Calculated properties

Crystal & Theory & Remark & log10 of the desorption rate constant in s⁻¹ at 200 °C & log10 of the desorption rate constant in s⁻¹ at 300 °C & log10 of the desorption rate constant in s⁻¹ at 400 °C \\
\hline
HI adsorbed on Al-terminated Ni2Al3(10-11) & detailed balance with unit sticking on rev-vdW-DF2 & this method missed its lab check on binding energies; some starts fell apart, so it may be short-lived & 10.2 & 10.9 & 11.4 \\
AlH(CH3)F adsorbed on the Al/Ru-terminated RuAl(110) surface & detailed balance with unit sticking on optB88-vdW//rev-vdW-DF2 & the same calculation in rev-vdW-DF2 missed its lab check on binding energies; some starts fell apart, so it may be short-lived & -10.9 & -6.0 & -2.6 \\